gaseous AlS⁺, triplet, cation of: aluminium monosulfide
functional: ωB97X-D3(BJ)
Al-S internuclear distance: 2.163 angstrom